When Ba3Cu4Si4 (C2/m, no. 12) is calculated with r2SCAN meta-GGA, the elastic modulus c44 is 32.6 GPa, the elastic modulus c55 is 39.1 GPa, the elastic modulus c66 is 26.9 GPa, the elastic modulus c15 is -2.2 GPa, the elastic modulus c25 is -3.3 GPa and the elastic modulus c35 is -8.3 GPa.
When Pb3GeSe4 (R3m) is calculated with r2SCAN shifted to the HSE06 gap with spin–orbit coupling, the ordinary-ray index of refraction at a wavelength of 589 nm is 4.80 and the refractive index nc at 589 nm is 4.56.
When Rh2Se6Tl2U (C2/m, no. 12) is calculated with r2SCAN+rVV10, the occupation n_6s per Tl atom is 1.8, the DOS-weighted average of E − EF over occupied Tl 6s states is -5.81 eV, the occupation n_6p per Tl atom is 1.0, the occupation n_4d per Rh atom is 8.0, the DOS-weighted average of E − EF over occupied Rh 4d states is -3.20 eV and the occupation n_6d per U atom is 2.5.
When C14H13Cl2NO3 (P-1) is calculated with r2SCAN+rVV10, the first-neighbor distance r(H–O) is 1.03 angstrom, the first-neighbor distance r(C–H) is 1.08 angstrom, the first-neighbor distance r(C–O) is 1.26 angstrom, the first-neighbor distance r(C–N) is 1.29 angstrom, the shortest C–C bond length is 1.38 angstrom and the first-neighbor distance r(O–N) is 1.40 angstrom.
We ran r2SCAN meta-GGA on Ba3InMg (Cmcm, no. 63) and found that its absorptive part of the interband relative permittivity at 3 eV is 4.9 and its absorptive part of the interband relative permittivity at 5 eV is 2.2.
When C9H3FMn2O6 (C2/c) is calculated with r2SCAN+rVV10 shifted to the HSE06 gap, the static refractive index n(0) is 1.74, the high-frequency dielectric constant is 3.03, the optical constant n at 589 nm is 1.78, the birefringence Δn at long wavelengths is 0.294, the birefringence at 589 nm is 0.323 and the reciprocal dispersive power is 26.
We ran HSE06 hybrid DFT on TlSrPuCl6 (P-31c) and found that its computed bandgap energy is 3.63 eV.
When Pd5Si4Sr2 (Cmce, no. 64) is calculated with r2SCAN meta-GGA, the Sr 4d partial density of states at the Fermi level per eV per Sr atom is 0.40, the Pd 4d partial density of states at the Fermi level per eV per Pd atom is 0.22 and the Si 3p partial density of states at the Fermi level per eV per Si atom is 0.37.